ZnMoN2 [No. 194] by DFT (PBEsol) (remark: doubtful: the gap is so narrow that the bands may be inverted) -> mean electron effective mass 0.50 electron masses